## C4H8N2O2Se (P-1, triclinic)
r²SCAN+D3(BJ)-ATM results
remark: doubtful
hole mass (harmonic mean over directions): 3.765 m_e

## Rb2HCl (P4/mmm, tetragonal)
GGA-PBEsol results
static permittivity: 11.6